Calculated properties

| compound | case | theory | remark | result |
|---|---|---|---|---|
| OH-terminated amorphous HfO2 (6.7 OH nm⁻²) | reaction Hf(NEtMe)4 → HfC12H32N4(H)* (in which the surface's O-H bond parts, with what it took from the surface in brackets; Hf(NEtMe)4 = tetrakis(ethylmethylamido)hafnium), 1.19 nm² slab cell, gas phase at 10 Pa | transition-state theory on r2SCAN+rVV10 | this method missed its lab check on sticking probabilities; crowded by its periodic images; includes a rearrangement of the surface; one patch of a glass that a learned potential made; with estimated vibrations | log10 of the attempt frequency for reaction from the adsorbed state in s⁻¹ at 250 °C 12.3; log k (base 10, k in s⁻¹) for the surface reaction from the adsorbed state at 250 °C 7.3 |
| OH-terminated amorphous SiO2 (4.1 OH nm⁻²) | reaction O-[C6H15Si]* + HfCl4 → O-HfCl3* + [C6H15Si]Cl at a full inhibitor layer of (tert-butyl)(dimethylamino)dimethylsilane (bound by SiMe2(tBu)(NMe2) + H* → SiC6H15* + C2H7N; 2.1 per nm²), 1.45 nm² slab cell, gas phase at 10 Pa | transition-state theory on rev-vdW-DF2//r2SCAN+rVV10 | not checked against measurements; one patch of a glass that a learned potential made; the slab has a lower form; with estimated vibrations | log10 of the net turnover frequency in s⁻¹ at 150 °C, neglecting competing reactions -22.9; log10 of the net turnover frequency in s⁻¹ at 250 °C, neglecting competing reactions -18.7; log10 of the net turnover frequency in s⁻¹ at 350 °C, neglecting competing reactions -15.8 |
| Ru (0001), bare | reaction Ru(tmm)(CO)3 → Ru(tmm)(CO)2* + CO* (Ru(tmm)(CO)3 = tricarbonyl(trimethylenemethane)ruthenium) at a full inhibitor layer of (3-aminopropyl)triethoxysilane (bound by APTES → SiC9H22NO3* + ½ H2; 1.3 per nm²), less one molecule per cell,, 1.57 nm² of surface per supercell | rev-vdW-DF2//r2SCAN+rVV10 | not checked against measurements | ΔE, separated reactants → adsorbed products -3.58 eV |
| W (110), bare | reaction Hf(MeCp)2Me2 → C14H19Hf* + H* (by C-H scission; Hf(MeCp)2Me2 = dimethylbis(methylcyclopentadienyl)hafnium) at a full inhibitor layer of bis(dimethylamino)dimethylsilane (bound by SiMe2(NMe2)2 → SiC4H12N* + C2H6N*; 1.3 per nm²), less one molecule per cell,, 1.48 nm² slab cell, gas phase at 10 Pa | transition-state theory on r2SCAN+rVV10 | not checked against measurements; a higher saddle may lie on the way; with estimated vibrations | log10 of the net turnover frequency in s⁻¹ at 150 °C, neglecting competing reactions 4.1; log10 of the net turnover frequency in s⁻¹ at 250 °C, neglecting competing reactions 4.1; log10 of the net turnover frequency in s⁻¹ at 350 °C, neglecting competing reactions 4.0 |